According to PBE0-D3(BJ)//ωB97X-D3(BJ), the gas-phase ligand-exchange reaction Ni(CH2CHCH2)2 + AlH3 → NiH(CH2CHCH2) + AlH2(CH2CHCH2) (remark: not checked against measurements) has an enthalpy of reaction at 298 K of 112.2 kJ mol⁻¹.
At the ωB97M(2)//PBE0-D3(BJ) level, the gas-phase reaction Ni(acac)2 → Ni(acac) + acac (acac: acetylacetonate) (remark: not checked against measurements; a ground state's spin is unsure) shows a reaction enthalpy at 298 K of 373.8 kJ mol⁻¹.
According to PBE0-D3(BJ)//ωB97X-D3(BJ), the gas-phase reaction between Ga(CH3)3 and SiF2 yielding the insertion product Ga(SiF2CH3)(CH3)2 has an enthalpy of reaction at 298 K of -172.0 kJ mol⁻¹.
According to ωB97M(2)//PBE0-D3(BJ), the gas-phase reaction CH3CH(CH3)NCH2 → CH3CHCH2 + CH2NH (remark: not checked against measurements) has a reaction enthalpy at 298 K of 95.7 kJ mol⁻¹.
At the CCSD(T)//PBE0-D3(BJ) level, the gas-phase reaction Zn(NMe2)2 + HF → ZnF(NMe2) + HNMe2 (remark: not checked against measurements) shows a reaction enthalpy at 298 K of -45.6 kJ mol⁻¹.
At the PBE0-D3(BJ)//ωB97X-D3(BJ) level, the homogeneous gas-phase silylation step Al(CH3)2Cl + SiH2Cl2 → Al(SiHCl2)(CH3)Cl + CH4 (remark: not checked against measurements) shows an enthalpy of reaction at 298 K of -8.4 kJ mol⁻¹.
According to PBE0-D3(BJ), the gas-phase reaction Ga(OMe)3 + H2O → Ga(OH)(OMe)2 + MeOH (remark: not checked against measurements) has a reaction enthalpy at 298 K of -3.7 kJ mol⁻¹ and a reaction entropy at 298 K and 1 bar of 16 J/(mol K).
At the PW6B95-D3(BJ)//ωB97X-D3(BJ) (ωB97X-V for some structures) level, the gas-phase reaction of Ru(C6H6) with SiH2Cl2 giving the oxidative-addition product RuH(SiHCl2)(C6H6) (remark: the same calculation in ωB97M-V missed its lab check on transition metals' reaction enthalpies) shows an enthalpy of reaction at 298 K of -241.6 kJ mol⁻¹.
At the ωB97M(2)//PBE0-D3(BJ) level, the gas-phase reaction SiHCl3 → SiHCl2 + Cl (remark: not checked against measurements) shows a reaction enthalpy at 298 K of 463.4 kJ mol⁻¹.
At the PBE0-D3(BJ) level, the gas-phase reaction Ga(tBu)3 + H2O → Ga(tBu)2(OH) + isobutane (remark: not checked against measurements) shows a reaction enthalpy at 298 K of -104.8 kJ mol⁻¹ and a reaction entropy at 298 K and 1 bar of 46 J/(mol K).
According to r2SCAN+rVV10//PBE0-D3(BJ), the gas-phase reaction Al(dmap)I2 → Al(CH3N(CH2)CH2CH(CH3)O)I + HI (dmap: 1-dimethylamino-2-propoxide) (remark: not checked against measurements) has a reaction enthalpy at 298 K of 277.5 kJ mol⁻¹.
According to CCSD(T)//PBE0-D3(BJ), the gas-phase reaction GeI4 + HF → GeFI3 + HI has a reaction enthalpy at 298 K of 28.9 kJ mol⁻¹.
According to PW6B95-D3(BJ)//ωB97X-D3(BJ), the homogeneous gas-phase silylation step Ga(CH3)3 + Si2H6 → Ga(SiH3)(CH3)2 + SiH3CH3 (remark: not checked against measurements) has an enthalpy of reaction at 298 K of -22.3 kJ mol⁻¹.
At the PBE0-D3(BJ) level, the gas-phase reaction SiMe2(NMe2)2 + NH3 → SiMe(NH2)(NMe2)2 + CH4 shows a reaction enthalpy at 298 K of -62.3 kJ mol⁻¹ and a reaction entropy at 298 K and 1 bar of -6 J/(mol K).
According to CCSD(T)//PBE0-D3(BJ), the gas-phase reaction SiPh(OMe)3 + NH3 → Si(NH2)(OMe)3 + C6H6 (remark: not checked against measurements) has a reaction enthalpy at 298 K of -56.9 kJ mol⁻¹.
At the r2SCAN-D4//PBE0-D3(BJ) level, the gas-phase reaction SiCl3(OtBu) → SiCl3(OH) + Me2C=CH2 (remark: not checked against measurements) shows a reaction enthalpy at 298 K of 66.5 kJ mol⁻¹.